Calculated properties

PBEsol predicts that tetragonal GaYLa2 (P4/mmm, #123) has an average v_F of 3.082 10⁵ m/s, a Hill-averaged shear modulus G_H of 30.77 GPa, a VRH Young's modulus of 75.49 GPa, an elastic stiffness c11 of 79.41 GPa, an elastic stiffness c12 of 18.89 GPa and an elastic stiffness c13 of 33.99 GPa.
rigid-ion Morse (force field) predicts that thortveitite-type Sc2Ge2O7 (ε_biax = +3% in the (100) plane) has an energy relative to the unstrained structure of 17.76 meV atom⁻¹ and a ⟨σ_∥⟩ (tension positive) of 7.322 GPa.
PET-OMAD-S (machine-learned potential) gives monoclinic PbSi2Ge (Cm, #8) a formation energy from the elements of 0.26 eV/atom.
LDA gives tetragonal AgNb5 (P4/mmm, #123) a density of states N(E) averaged over approximately E_F ± 0.2 eV of 0.963 states/eV per atom.
r²SCAN+D3(BJ) predicts that trigonal WTaSe3Te (P3m1, #156) (remark: without LO-TO splitting) has an ω_max(Γ) of 294 cm-1.
PET-MAD-S 1.6 (machine-learned potential) gives orthorhombic AlGaPSb (Pmc21, #26) a mean atomic volume of 24.5 Å³ per atom.
TM gives Ni2SnSb (P-6m2) a density of states N(E) averaged over approximately E_F ± 0.2 eV of 0.478 states/eV per atom and an average v_F of 6.741 10⁵ m/s.
r2SCAN predicts that orthorhombic W3TaCN3 (Pmm2, #25) (at the lattice parameters of VW3CN3) has a bulk resistivity at room temperature of 21.4 uOhm cm.
MACE-MPA-0 (machine-learned potential) predicts that orthorhombic In3CdRh2 (Fmmm, #69) has a bulk modulus K of 82 GPa.
AM05 gives orthorhombic CuRhYLa (Amm2, #38) (remark: doubtful: it includes the strain energy of another functional's geometry) a formation energy from the elements of -0.43 eV/atom.
r²SCAN+rVV10 gives hexagonal ordered Ge0.5Si0.5C (P-6m2, #187) (+1% [11-20] uniaxial strain) an energy relative to the unstrained structure of 2.018 meV atom⁻¹ and a uniaxial stress σ (positive in tension) of 4.354 GPa.
PET-OMat-S (machine-learned potential) predicts that tetragonal CuZrSi2 (P4/nmm, #129) has a mean atomic volume of 15.5 Å³ per atom.
PBEsol gives Ba2TiPbO6 (Fm-3m) (remark: without LO-TO splitting) an ω_max(Γ) of 730 cm-1.
HSE06 gives orthorhombic PtMgO3 (Cmcm, #63) (remark: without LO-TO splitting) an ω_max(Γ) of 754 cm-1.
HSE06 gives orthorhombic CoMn (Pmma, #51) (ε_biax = +1% in the (001) plane) a density of states N(E) averaged over approximately E_F ± 0.2 eV of 0.441 states/eV per atom, an average v_F of 5.650 10⁵ m/s, an energy relative to the unstrained structure of 4.194 meV atom⁻¹ and a ⟨σ_∥⟩ (tension positive) of 6.564 GPa.
HSE12s+SOC gives monoclinic Al2Cs2P2S (C2/m, #12) (+2% biaxial strain in (001), no Poisson relaxation) (remark: without LO-TO splitting) an ω_max(Γ) of 425 cm-1.
LDA gives trigonal InSiS3 (P-31m, #162) a m_e* of 0.18 m_0.
PET-MAD-S 1.6 (machine-learned potential) gives TaW2C2 (C2/m) a maximum zone-centre vibrational frequency of the computational cell of 683.4 cm-1.
MACE-MPA-0 (machine-learned potential) gives trigonal In3AuCo (P3m1, #156) a formation energy from the elements of -0.05 eV/atom.
HSE06 gives tetragonal CuLa2LiO2Se2 (P-4m2, #115) a calculated electronic band gap of 3.08 eV.
HISS predicts that Ga2Al2PN3 (Pmm2) has a calculated minimum direct energy gap of 1.024 eV.
PET-OMat-S (machine-learned potential) gives Mg3Pd3In (R-3m) a formation energy from the elements of -0.60 eV/atom.
PBEsol gives rhombohedral H4SnNI3 (R3, #146) (at the lattice parameters of H4SnNBr3) a lowest zone-center optical phonon frequency (negative if imaginary) of 30.65 cm-1.
HSE06 gives tetragonal AlInSc2N4 (P4mm, #99) (ε_biax = +0.75% in the (001) plane) a calculated minimum direct energy gap of 1.487 eV, an energy relative to the unstrained structure of 1.255 meV atom⁻¹ and a ⟨σ_∥⟩ (tension positive) of 2.676 GPa.
PET-OMAD-S (machine-learned potential) predicts that tetragonal Mo2V5 (I4/mmm, #139) has an elastic stiffness c44 of 9.08 GPa, a Hill-averaged Poisson ratio of 0.436, a longitudinal sound speed in the polycrystalline material of 5.366 km s⁻¹, a polycrystalline shear wave velocity of 1.809 km s⁻¹ and a θ_D from elastic constants of 256.9 K.
PET-OMAD-S (machine-learned potential) predicts that monoclinic Ga3Al2Sb2As3 (Cm, #8) has a bulk modulus K of 58 GPa.
r2SCAN predicts that CsRb2CeCl6 (R3) has a total magnetic moment per atom of 0.10 μ_B/atom.
vdW-DF3-opt1 gives La2CdO2 (I4/mmm) a mean atomic volume of 22.2 Å³ per atom.
HSE06 gives cubic IrMoWTi (F-43m, #216) a calculated electronic band gap of 0.00 eV.
optB88-vdW predicts that hexagonal SnInZn6 (P-6m2, #187) (remark: doubtful) has a density of states N(E) averaged over approximately E_F ± 0.2 eV of 0.333 states/eV per atom.
r2SCAN predicts that Ra4AsP3H4 (R3m) (remark: doubtful) has a static k value of 13.9.
PBEsol predicts that rhombohedral ordered Cd0.4Zn0.6Te (R3m, #160) (remark: doubtful) has a direction-averaged optical dielectric constant of 9.009, an orientation-averaged phonon thermal conductivity at 300 K of 4.252 W/(m K), a lattice contribution to the thermal conductivity normal to the c axis at 300 K of 4.678 W/(m K), a lattice contribution to the c-axis thermal conductivity at 300 K of 3.401 W/(m K), an average lattice thermal conductivity of the isotopically pure crystal at 300 K of 4.342 W/(m K) and a long-wavelength refractive index n_∞ averaged over polarisation directions of 3.001.